formula & symmetry & case & functional & remark & result \\
\hline
an isolated pair of neutral He and In atoms & - & lowest electronic state found, head-on collision, by centre-of-mass energy & scalar-relativistic CCSD(T) & not checked against measurements & distance of closest approach at 1000 eV 0.2809 angstrom; distance of closest approach at 3000 eV 0.1587 angstrom \\
quartz (SiO$_{2}$) & No. 154 & interstitial K atom, charge +1, atom: O with 2 Si at 1.64 Å and 1 K at 2.58 Å, 2.6 Å from the defect & r2SCAN & - & ground-state Bader charge of O -1.62 e; change in O Bader charge relative to the perfect crystal 0.00 e \\